DFT results

Task: estimate the PET-OMAD-S (machine-learned potential) result for TaW$_{2}$Ga (space group P4/mmm, no. 123).
Answer: formation energy 0.08 eV/atom